{"compound": "ordered Sn0.3Ge0.1Si0.6", "space_group": "#8", "method": "r²SCAN", "lattice constant a [angstrom]": 13.61, "lattice parameter b [angstrom]": 4.088, "lattice constant c [angstrom]": 10.05}
{"compound": "dititanium carbide (Ti2C)", "space_group": "#141", "system": "Au replacing Ti (AuTi), 1 out of 16", "method": "GGA-PBEsol", "lattice constant a [angstrom]": 6.039, "lattice constant c [angstrom]": 8.526, "⟨dNN⟩ (dopant site, 3-fold coordination) [angstrom]": 2.367, "ΔV/V (per-atom volumes) [%]": -0.460}
{"compound": "Ba3In2Bi4", "space_group": "C2/m", "method": "optB88-vdW", "electronic density of states near the Fermi level (within about 0.2 eV) [states/eV per atom]": 0.188}
{"compound": "GeP", "space_group": "R3m", "system": "sheet, 1 layer", "method": "r2SCAN+D3(BJ)", "mean nearest-neighbor separation [angstrom]": 2.334, "vertical distance between the top and bottom atoms [angstrom]": 4.562, "lattice constant a [angstrom]": 3.610}
{"compound": "Ta5Co", "space_group": "#12", "system": "(100) face, thickness t = 4.8 Å", "method": "HSE", "remark": "doubtful", "electron work function [eV]": 3.8}
{"compound": "Zr3PtPd2Zn3", "space_group": "#189", "method": "r²SCAN", "electronic density of states near the Fermi level (within about 0.2 eV) [states/eV per atom]": 0.653}
{"compound": "K2VCl3F", "space_group": "#71", "system": "(010) face, thickness t = 12.2 Å", "method": "HSE", "remark": "not the ground state", "surface energy [J m⁻²]": 0.3}
{"compound": "brownmillerite dicalcium aluminate", "system": "Bi replacing Ca (BiCa), 1 out of 8", "method": "r²SCAN", "net spin magnetisation per cell [μ_B]": 1, "highest spin moment of any atom [μ_B]": 0.155}
{"compound": "Ca4AlGa3As4O4", "space_group": "Cm", "method": "MACE-MPA-0+D3(BJ) (machine-learned potential)", "V/N [A^3/atom]": 19}
{"compound": "In3GaPSb3", "space_group": "Cm", "method": "GGA-PBEsol", "remark": "without LO-TO splitting", "top zone-centre optical mode [cm⁻¹]": 325}
{"compound": "LaIrZn", "space_group": "#187", "system": "(11-20) face, thickness t = 4.3 Å", "method": "GAM", "electron work function [eV]": 2.9}
{"compound": "HgZn2SSe2", "space_group": "#8", "system": "(010) face, thickness t = 8.0 Å", "method": "HISS", "remark": "doubtful: it includes the strain energy of another functional's geometry", "surface energy [J m⁻²]": 0.3}
{"compound": "ScSbSe2Te", "space_group": "#1", "system": "Pb replacing Sb (PbSb) (next to 6 Se), 1 out of 6", "method": "r2SCAN+D3(BJ)", "remark": "doubtful: it includes the strain energy of another functional's geometry", "substitution energy E_sub [eV]": -0.3}
{"compound": "VCr2Mn", "space_group": "#139", "method": "r²SCAN", "electronic density of states near the Fermi level (within about 0.4 eV) [states/eV per atom]": 0.640}
{"compound": "CaLaAgSi3", "space_group": "#69", "system": "neutral Si self-interstitial (Si_i), supercell of 24 atoms", "method": "GGA-PBEsol", "electronic density of states near the Fermi level (within about 0.4 eV) [states/eV per atom]": 0.388}
{"compound": "MgLa2", "space_group": "#63", "system": "(001) face, thickness t = 5.7 Å", "method": "PBEsol+D3(BJ)", "remark": "doubtful: the cells may differ in a second way, such as a distortion that only some of them made, so their differences needn't come from the stated change", "electronic density of states near the Fermi level (within about 0.2 eV) [states/eV per atom]": 1.453}